La2Be2O5 (C2/c) by DFT (r2SCAN) -> electronic dielectric constant 4.23, lowest zone-center optical phonon frequency 56 cm^-1, ω_max(Γ) with LO–TO splitting 909 cm^-1
Zr2O3(CNO)2 (P-1) by r²SCAN+rVV10 -> calculated density 2.96 g cm⁻³, energy relative to competing phases 798 meV per atom, cohesive energy 6.13 eV/atom
B-Ta2O5 (C2/c) by DFT (r2SCAN) -> low-frequency dielectric constant 32 [experimental value: Ta2O5 (phase not stated): static permittivity 27 (293 K)]
Lu(BF4)F2 (P21/m) by DFT (r2SCAN) -> net magnetization 0.0 μ_B/atom